Simulation summary

Task: estimate the SevenNet-l3i5 (machine-learned potential) result for Mg2TiZn (P4/mmm).
Answer: E_f 0.00 eV per atom

Q: What does rev-vdW-DF2 give for Hf2S4SnTe2 (P3m1)?
A: The E_f is -1.05 eV per atom.